tantalum nitride (space group No. 189), vacancy-mediated migration of iron, Ta-site substitutional–vacancy pair, vacancy also on the Ta site by r2SCAN meta-GGA -> Bader charge of Fe (at the transition state) 0.77 e, magnetic moment of Fe (at the transition state) 2.98 μB, relaxation volume (at the transition state) 3.1 Å³, shortest Fe-N distance (at the transition state) 1.93 Å